{"compound": "CaRhCu", "space_group": "Pnma", "system": "(101) slab", "method": "RPBE", "adsorption energy of whole CO2 in RPBE [eV]": -1.95}
{"compound": "KPtSn3", "space_group": "I4mm", "system": "(112) surface", "method": "RPBE", "adsorption energy of whole CO2 in RPBE [eV]": -0.13}
{"compound": "SrInBi2", "space_group": "P4/mmm", "system": "(111) surface", "method": "RPBE", "adsorption energy of whole CO2 in RPBE [eV]": -0.08}
{"compound": "Ti2CoNi", "space_group": "P4/mmm", "system": "(110) surface", "method": "RPBE", "adsorption energy of whole CO2 in RPBE [eV]": -1.81}